First-principles data

Formula	Case	Method	Remark	Φ_bare [eV]
bare Mo(110)	ordered monolayer of the carboxylic acid C12H24O2 (R-COOH → RCOO* + ½ H2, R = undecyl), 4.77 molecules per nm², 1 per cell	r2SCAN+rVV10 on rev-vdW-DF2 geometries	not checked against measurements	4.76
bare Co(0001) substrate	ordered monolayer of the carboxylic acid C12H24O2 (R-COOH → RCOO* + ½ H2, R = undecyl), Γ = 5.44 molecules nm⁻², 2/cell	optB88-vdW on rev-vdW-DF2 geometries	not checked against measurements; noisy by about 0.05 eV	5.24
bare Cu(100) substrate	ordered monolayer of the thiol C2H6S (R-SH → RS* + ½ H2, R = ethyl), Γ = 4.51 molecules nm⁻², 2/cell	rev-vdW-DF2	not checked against measurements	4.81
bare (100) surface of TiN	ordered monolayer of the phosphonic acid C11H25O3P (R-PO(OH)2 → RPO3H* + ½ H2, R = undecyl), Γ = 3.74 molecules nm⁻², 1/cell	optB88-vdW on rev-vdW-DF2 geometries	not checked against measurements; noisy by about 0.05 eV	3.20
bare W(110) substrate	ordered monolayer of the carboxylic acid C13H10O2 (R-COOH → RCOO* + ½ H2, R = biphenyl-4-yl), Γ = 3.54 molecules nm⁻², 1/cell	optB88-vdW on rev-vdW-DF2 geometries	not checked against measurements; noisy by about 0.05 eV	5.05